With rev-vdW-DF2, we obtain for CH2 adsorbed on Ru(0001) precovered with 6.9 CH3 per nm² (1.02 nm² cell) a shortest bond from adsorbate C to surface Ru of 2.06 Å, a shortest bond from adsorbate H to surface Ru of 1.78 Å and a longest C-H bond length within the adsorbate of 1.24 Å.